AlN, shear strain of +4.5% between the [11̄00] and [112̄0] directions
functional: HSE06+BSE
BSE refractive index at 589 nm: 2.230
experiment: unstrained AlN (P63mc): refractive index = 2.15 (at 413.3 nm)